Computed values

## triclinic Li2Ga2AlGe (lithium gallium aluminum germanide) (space group P1)
DFT (PBEsol) results
lattice constant a: 4.209 Å
lattice constant b: 7.425 Å
lattice constant c: 7.907 Å

## MoZrS4 (space group P-6m2)
PBE+D3(BJ) results
lattice constant a: 3.336 Å
lattice constant c: 12.03 Å